Computed values

DFT (r2SCAN) predicts that a Ga atom (bonded to 4 O; 3.39 Å from the defect) at an O vacancy holding two H (charge 0; as two H on metals; the missing O was bonded to 1 Ga and 2 Zn; nearest metals Ga at 1.8 Å, Zn at 2.0 Å, Zn at 2.8 Å, In at 2.9 Å and Ga at 3.7 Å) in amorphous InGaZnO4 of low density (4.75 g/cm³) (remark: such values missed their lab check; a learned potential made the glass) has a quadrupole interaction constant C_Q of the ⁷¹Ga nucleus of 22.1 MHz and an electric field gradient asymmetry parameter of 0.80.
HSE06-D3//r2SCAN+rVV10 gives SiCl4 adsorbed on α-quartz SiO2(10-10) with 7.6 vicinal silanols per nm² (coverage 0.76 per nm², intact) (remark: the same calculation in r2SCAN+rVV10 missed its lab check) a binding energy to the surface (negative if bound) of -0.42 eV.